Rh in place of one Cu atom in the top plane of the Cu(111) surface by BEEF-vdW on rescaled rev-vdW-DF2 geometries (remark: the same calculation in rev-vdW-DF2 missed its lab check on pure metals) → substitution energy of Rh for Cu relative to bulk Rh and bulk Cu 0.12 eV, energy of segregation from the corresponding site 4.1 Å deep to this site (negative if favorable) 0.25 eV
W at the Cu(111)/Ta2N(0001) coincidence interface (trigonal Ta2N, Ta-terminated), substituting for Cu 3.1 Å from the interface plane, one solute atom per 0.72 nm², matched at 13:9 surface cells, rotated by 13.9°, Ta2N strained by -1.2% and -1.2% by DFT-r2SCAN (remark: not checked against measurements; an idealized interface, with no sites tried inside the Ta2N) → segregation energy ΔE_seg from a bulk Cu substitutional site (negative if bound) -0.39 eV
In2O3 in the amorphous state, In atom (bonded to 5 O; 2.83 Å from the defect) at an O vacancy (charge +2; the missing O was bonded to 3 In; nearest metals In at 2.1 Å, In at 2.2 Å, In at 2.4 Å, In at 2.8 Å and In at 3.3 Å) by HSE06 on r2SCAN geometries (remark: such values missed their lab check, which had only other elements; a learned potential made the glass) → ¹¹⁵In nuclear quadrupole coupling constant (C_Q) -174 MHz
wurtzite aluminum nitride (space group P6_3mc), Hf substituting for Al complexed with a vacant N site, net spin 1 μB at charge +3 and 0 μB at charge +2 by DFT-HSE06 (remark: the pair isn't bound at some charges; such values missed their lab check) → free-to-bound emission linewidth at 0 K (electron capture in charge state +3) 0.48 eV
Ru(EtCp)2/Ta(110) (clean surface), coverage 0.81 per nm², intact by r2SCAN+rVV10 (remark: partly dissociated, with a bond stretched by over 18%; at best metastable, as a reacted form is lower in r2SCAN+rVV10) → adsorption-induced deformation energy of the surface 0.54 eV, molecular deformation energy on adsorption 8.65 eV, interaction energy between the distorted adsorbate and distorted surface -13.50 eV
pristine monoclinic HfO2(001), surface Hf atom (bonded to 5 O, and to O of the adsorbate; 0.8 Å below the adsorbate-free surface's top heavy atom) beside adsorbed atomic O, coverage 0.95 per nm² by PBEsol ΔSCF on r2SCAN+rVV10 geometries (remark: its lab check passed, but had no case like this; the surface is metastable, as it has a lower form; its calibration, in a metal, may not carry over; less sure for a transition metal in a compound) → BE(Hf 4f7/2) relative to E_vac of the surface prior to adsorption (single-line experimental calibration) 21.89 eV
amorphous In-Ga-Zn oxide (In:Ga:Zn = 5:1:3), Zn atom (bonded to 6 O; to 5 O without the defect; 2.92 Å from the defect) at interstitial H (charge -1; as a hydroxyl; nearest metals Ga at 2.3 Å, Zn at 2.4 Å, In at 2.7 Å, Zn at 2.8 Å and In at 2.9 Å) by HSE06 on r2SCAN geometries (remark: such values missed their lab check; a learned potential made the glass; it may ionize in a larger cell; metals trap two of the electrons, and in HSE06 such forms are almost never as stable as charge +1; includes a lasting rearrangement of the glass) → zinc-67 quadrupolar coupling C_Q 15.8 MHz
α-Al2O3 (space group R-3c), Mn on Al's site, charge -1, 5 unpaired electrons by r2SCAN + T-matrix (remark: not checked against measurements; the defect's scattering is probably a little low; a charged defect's resonance can depend on the cell's size; leaves out scattering by the defect's spin or reorientation) → lowest phonon scattering resonance frequency (sharp or broad) from phase-shift analysis 5.2 THz
bare wurtzite ZnO(10-10), C atom (in C5H7O2; bonded to H and 2 C) of reacted acetylacetone (enol) (split into C5H7O2 (on Zn) and H (on O)), coverage 0.75 per nm² by r2SCAN on r2SCAN+rVV10 geometries (remark: other products may be lower) → ground-state q_Bader(C) -0.09 e, atoms-in-molecules (AIM) charge on C with the core vacancy present and its charge counted -1.23 e, Bader electron gain ΔN of the adsorbate in response to core ionization (overestimates the transferred charge) 0.18
monoclinic zirconia (space group P2_1/c), Ta substituting for Zr complexed with Y substituting for Zr, charge 0 by DFT-r2SCAN (remark: such values missed their lab check) → initial-state O 1s BE shift vs. pristine bulk (one atom, 4.2 Å from defect center) -0.14 eV
c-boron arsenide, Be substituting for B complexed with a vacant B site, in its lowest form at each charge by DFT-r2SCAN (remark: the spin is unsure; the pair may not be bound; not checked against measurements) → lowest principal value of the defect elastic dipole, q = -2, Fermi energy at the valence-band maximum (expansion positive) -14.5 eV, intermediate principal value of the elastic dipole tensor (positive = expansive) for charge state -2, Fermi level at the VBM 10.2 eV, highest elastic dipole principal value for the defect with charge -2, Fermi level at the top of the valence band (expansion positive) 10.7 eV
the reaction Si3H8* → SiH3SiHSiH3* + H* on Si-terminated NbSi2(10-12) precovered with 7.8 CH3O per nm², 1.53 nm² cell by optB88-vdW//rev-vdW-DF2 (remark: the same calculation in rev-vdW-DF2 missed its lab check on clean surfaces' barriers; the surface itself rearranges; the layer rearranges into a higher form than its reference, and a lower one may exist; the barrier may be too low, as DFT didn't follow the whole path) → Ea,rev (from separately adsorbed products) 0.84 eV